Calculated properties

RPBE predicts that an ordered alloy with Ni on 1 of 16 W sites in W (Im-3m) (neutral W15Ni cell of symmetry Pm-3m, in tension along [100], other stresses relaxed) has a true tensile stress (at 15% tensile strain) of 21.4 GPa.
r2SCAN meta-GGA predicts that C substituting for B paired with Mg substituting for B in h-BN (P6$_{3}$/mmc, No. 194) (at the measured lattice, charge +1, C1 symmetry, local vibrational mode: the only one, mainly a stretch of N-C) (remark: may lie within the host's longitudinal optical band) has a share of the mode's kinetic energy (on the defect's C) of 0.47, a share of the mode's kinetic energy (on an N 1.31 Å from the defect's C) of 0.25, a share of the mode's kinetic energy (on an N 1.38 Å from the defect's C) of 0.03 and an angle of the motion from the c axis (for the defect's C) of 84 degrees.
rev-vdW-DF2 predicts that a bilayer of GaSe-type GaInSe2 (Se-In-Ga-Se from the bottom) on GaSe-type GaInSe2 (Se-Ga-In-Se from the bottom) sliding from AbbA BccB to AbbA CaaC stacking (site letters run upward through the stack, cations lowercase and anions uppercase) (remark: not checked against measurements) has a lattice constant (fixed at the lone layer's) of 3.904 Å, a change in the electrostatic potential step (vacuum above minus below) of 25.4 mV, a switchable 2D polarization (half the magnitude of the change in the vertical dipole per area) of 0.112 pC/m, a 2D elastic constant C11 of one layer of 59.8 N/m and a 2D elastic constant C12 of one layer of 14.9 N/m.
ωB97M-V/SMD//B3LYP-D4 with no outer waters gives aqueous-phase [Sb(C$_{3}$H$_{2}$O$_{4}$)(OH)$_{4}$]− (octahedral, singlet, ligand bound by 2 carboxyl O; ligand, in any protonation state: malonate) a HOMO energy of -10.264 eV, a LUMO energy (may be a diffuse state) of 0.279 eV, a continuum solvation energy of -280.9 kJ/mol and a dipole moment (about the center of mass) of 7.51 D.
HSE06 hybrid DFT gives interstitial Ni in alpha-Al2O3 (R-3c) (charge +1, spin 1/2, about Ci symmetry, nucleus: Al with 6 O at 1.83 to 2.03 Å, 2.81 Å from the atom with the most spin, mean of 2 alike) a quadrupole coupling eQVzz/h of ²⁷Al of 2.01 MHz, a field-gradient asymmetry η of 0.75 and a net spin on the atom (in its Voronoi cell) of -0.001 electrons.
DFT (PBEsol) predicts that Bi_Ta at a ⟨100⟩-type edge dislocation in cubic Ta (Im-3m, No. 229) (b = ⟨100⟩, ξ ∥ ⟨011⟩, (011) glide plane, defect repeated periodically every 9.3 Å along the line) has a distance from Bi to its nearest atom (at the core) of 2.78 Å, a Löwdin charge of Bi (at the core) of -0.08 e, a distance of its best site from the core's centre of 2.4 Å and an excess Voronoi volume of its best site in the clean core of 15.1 %.
rev-vdW-DF2 gives the band of the Hf-O stretch of OH bonded to two Hf (mixed with the bend of OH bonded to two Hf; the higher in wavenumber of 2 such; one mode per cell) at the reacting site before the step O-H* + O-HfCl3* → (O)2HfCl2* + HCl (earlier: HfCl4 binds at O-H and loses Cl as HCl) on hydroxylated monoclinic HfO$_{2}$(-111) slab carrying 2.3 bridging and 2.3 terminal OH groups per square nanometer (lateral cell size 1.3 nm²) a mean length of the stretching bonds of 2.059 Å.
RPBE//rev-vdW-DF2 gives the reaction Ta(CH3)(NH3)Cl2* → Ta(CH3)Cl2* + NH3* on N-terminated ε-TaN(10-11) (remark: no saddle was found on the path) an energy of the proposed path's top above the adsorbed reactant of 0.56 eV.
r²SCAN with semicore states predicts that a Zn atom (bonded to 4 O at 1.87 to 1.99 Å) in Ga-Zn-O in the amorphous phase (Ga:Zn at. ratio 1:1) (undefected host, quenched structure no. 6) (remark: such values missed their lab check; a learned potential made the glass) has a quadrupole coupling C_Q of ⁶⁷Zn of -16.6 MHz.
harmonic transition-state theory on optB88-vdW//rev-vdW-DF2 gives the reaction NO* → N* + O* on Al/Cu-terminated η2-CuAl(001) (axes b < c < a) (remark: the same calculation in rev-vdW-DF2 missed its lab check on barriers) a log10 of the forward rate constant in s⁻¹ (200 °C) of 11.9, a log10 of the forward rate constant in s⁻¹ (300 °C) of 12.1, a log10 of the forward rate constant in s⁻¹ (400 °C) of 12.2 and a log10 of the backward rate constant in s⁻¹ (300 °C, per site at unit coverages) of -10.8.
r2SCAN meta-GGA predicts that He at a vacancy trap on the Ti sublattice of orthorhombic TiSi (Pnma, No. 62) (He coordination: 7 Si + 6 Ti) has a Bader charge of He of -0.10 e and a Bader volume of He of 5.7 Å³.
r2SCAN meta-GGA gives Ti_W substitutional defect in amorphous W$_{50}$Si$_{20}$N$_{30}$ (unweighted average over sites) (remark: not checked against measurements; a learned potential made the glass) a substitution energy (against bulk Ti and bulk W) of -2.07 eV.
RPBE//rev-vdW-DF2 gives HCOOH* dissociation into HCO* and OH* on Rh(211) with 2.8 preadsorbed CH$_{2}$CHCH$_{2}$ per nm² (simulation cell of 1.07 nm² in the surface plane) (remark: the layer rearranges into a higher form than its reference, and a lower one may exist) an energy of the transition state less that on the clean surface, both relative to the gas of 0.65 eV.
HSE06 on r²SCAN geometries gives a Zn atom (neighbours O at 1.87, 1.94 and 2.01 Å; H at 1.62 Å; nearest metal Zn at 2.70 Å; 1.62 Å from the defect) at an O vacancy holding two H (charge 0; as two H on metals; the missing O was bonded to 2 In and 1 Zn; nearest metals Zn at 2.0 Å, In at 2.1 Å, Zn at 2.9 Å, In at 3.1 Å and Zn at 3.4 Å) in amorphous multicomponent oxide with In, Ga and Zn cations in a mole ratio of 2:1:2 (remark: such values missed their lab check; a learned potential made the glass; includes a lasting rearrangement of the glass) a quadrupole coupling C_Q of ⁶⁷Zn of 12.7 MHz and a field-gradient asymmetry η of 0.23.
HSE06 hybrid DFT gives Ti substituting for La in A-type La$_{2}$O$_{3}$ (charge 0, spin 1/2, about Cs symmetry, nucleus: La with 7 O at 2.37 to 2.79 Å, 3.95 Å from the atom with the most spin, mean of 2 alike) a net spin on the atom (in its Voronoi cell) of 0.002 electrons and a net d spin on the atom (in its PAW sphere) of 0.001 electrons.
ωB97M-V without VV10//ωB97X-D3(BJ) gives gaseous CrCp(OH) (name: (cyclopentadienyl)(hydroxo)chromium) a dipole moment of 1.58 D.
CCSD(T) with measured sublimation enthalpies and rev-vdW-DF2's formation energy of the solid gives the reaction Ni(Me-amd)2(g) + 3 Al(CH3)3(g) → NiAl(s) + 2 Al(Me-amd)(CH3)2(g) + 5 CH3(g) (Me-amd: N,N'-dimethylacetamidinate) a reaction enthalpy at 298 K of 3.41 eV.
HSE06 hybrid DFT predicts that a Ga atom (bonded to 5 O at 1.86 to 2.04 Å; 2.8 Å from the defect's centre; 1.0 Å into the amorphous InGa3Zn2O8 from the interface) at interstitial O (charge 0; 0.9 Å into the amorphous InGa3Zn2O8 from the interface) in a stack of amorphous Al$_{2}$O$_{3}$/amorphous InGa$_{3}$Zn$_{2}$O$_{8}$ heterostructure (remark: one small model of the interface) has an intrinsic-atomic-orbital (IAO) charge of Ga (ground state) of 1.11 e.
PBEsol on HSE06 geometries gives Hf on Si's site next to Sn on Si's site in α-quartz SiO2 (P3221) (charge +1, spin 1/2, about C1 symmetry, nucleus: O with 1 Sn at 2.01 Å and 1 Hf at 2.28 Å, with the most spin) an isotropic ¹⁷O hyperfine coupling a of -21.3 MHz, an axial ¹⁷O hyperfine coupling b (A∥ = a + 2b) of -107 MHz, a quadrupole coupling eQVzz/h of ¹⁷O of -9.71 MHz and a net spin on the atom (in its Voronoi cell) of 0.747 electrons.
HSE06 hybrid DFT gives Ga vacancy near the pseudomorphic Al$_{0.5}$Ga$_{0.5}$N/GaN(0001) interface (in Al$_{0.5}$Ga$_{0.5}$N, 1.0 Å from interface 2 (GaN (000-1), N face, against Al$_{0.5}$Ga$_{0.5}$N), 4 N neighbours) (remark: one site in one model; one charge is only metastable; the defect moves or rebonds away from this site; this method missed its lab check) a vertical level above valence band of GaN (charge +4 to +3) of 0.73 eV, a relaxation energy after the vertical transition (charge +4 to +3) of 0.77 eV, a vertical level above valence band of GaN (charge +3 to +4) of -0.58 eV, a relaxation energy after the vertical transition (charge +3 to +4) of 0.55 eV and a mass-weighted displacement ΔQ between the charge states (+4/+3) of 1.8 amu^½ Å.
RPBE//rev-vdW-DF2 predicts that the surface reaction MoI$_{4}$* + SiI$_{3}$* → MoI$_{3}$* + SiI$_{4}$* on the Si-terminated (10-11) surface of hexagonal MoSi$_{2}$ (remark: the surface itself rearranges; an adsorbate has partly split) has an activation barrier from the separately adsorbed reactants of 1.27 eV.
rev-vdW-DF2 gives Mo(N(CH3)2)4 adsorbed on Mo(321) precovered with 10.8 NH per nm² (simulation cell of 1.67 nm² in the surface plane) (remark: this method missed its lab check on clean surfaces) an adsorption energy (negative if bound) of -0.67 eV.
CCSD(T)//ωB97X-D3(BJ) predicts that the gas-phase dissociation C5Me5H → C10H15 (SMILES [CH2]C1=C(C)C(C)C(C)=C1C) + H (parent molecule: pentamethylcyclopentadiene) (remark: not checked against measurements) has a bond dissociation energy at 0 K of 3.66 eV.
DD-r²SCAN predicts that Li substituting for Zn paired with Li substituting for Zn in monoclinic InGaZnO$_{4}$ (P2/m, No. 10) (ordered-cation model, N↑ − N↓ equivalent to 1 μB at q = -1 and 0 μB at q = -2) (remark: the pair isn't bound at some charges) has a transition level above valence band (-1/-2) of 1.94 eV and a transition level below conduction band (-1/-2) of 2.14 eV.